Calculated properties

Compound & Symmetry & System & Method & Remark & Result & experiment \\
\hline
tetragonal MnGaSn & #139 & - & r2SCAN & - & formation enthalpy -0.08 eV per atom & - \\
monoclinic CaPb$_{2}$O$_{2}$Br$_{2}$ & #12 & - & optB86b-vdW & - & density ρ 6.37 g/cm^3; energy relative to competing phases 2 meV atom⁻¹ & - \\
rhombohedral Mg$_{4}$Se$_{3}$S & #160 & - & the study of doping limits (r2SCAN+rVV10, against HSE06's band edges) & - & n-type doping limit below the CBM -0.66 eV; VBM-referenced Fermi energy at the hole-doping limit 0.36 eV & - \\
orthorhombic strontium zirconium oxide (SrZrO$_{3}$) & #62 & - & r2SCAN+rVV10 & - & density ρ 5.47 g/cm^3; energy relative to competing phases -40 meV atom⁻¹; cohesive energy E$_{c}$ 6.93 eV per atom & density 5.48 g/cm³ \\
orthorhombic LaO(O$_{2}$) & #63 & (0 1 0) facet & r2SCAN & - & IP 5.39 eV & - \\
Mg3Rh3Ga & Cmmm & - & LDA & - & bulk modulus 116 GPa & - \\
Ta2Sb4O11 & P-1 & (010) surface & HSE06, as a correction to r2SCAN & about 0.5 eV more on a face of like energy & HSE06 depth of the valence band maximum below the vacuum level 6.50 eV; electron affinity (EA) from the HSE06 hybrid functional 2.64 eV & - \\
Ag3Sn2 & Cmce & - & r2SCAN+rVV10 & - & formation enthalpy 0.13 eV per atom & - \\
cubic Co$_{7}$PtSi$_{16}$(3 3 1) slab & #225 & spin-restricted & r2SCAN & - & γ$_{surf}$ 1.78 J/m² & - \\
Zr2V3Ru & P63/mmc & - & r2SCAN & - & formation enthalpy -0.27 eV per atom & - \\
cubic Tl$_{3}$NbTe$_{4}$ & #217 & - & r2SCANh & - & formation enthalpy -0.45 eV per atom & - \\
ScTi2Ir2 & I4/mmm & - & r2SCAN & - & net spin moment 0.00 μ_B/atom & - \\